TiSiC2 (space group #156) / r²SCAN / ΔE_f -0.24 eV atom⁻¹
In3PAsSb (space group #8) / GGA-PBE / Debye temperature from elastic wave velocities 231.1 K